DFT results

DFT (r2SCAN) run on amorphous Ga-Zn oxide (Ga:Zn = 1:5), Zn atom (neighbours O at 1.97, 1.97 and 2.03 Å; H at 1.61 Å; nearest metal Zn at 2.76 Å; 1.61 Å from the defect) at interstitial H (charge -1; as H on metal; nearest metals Zn at 1.6 Å, Zn at 1.7 Å, Ga at 3.3 Å, Zn at 3.4 Å and Zn at 3.5 Å) (remark: such values missed their lab check; a learned potential made the glass; usually not the lowest form at this charge; includes a lasting rearrangement of the glass) finished: quadrupole coupling C_Q of ⁶⁷Zn = 23.8 MHz, field-gradient asymmetry η = 0.60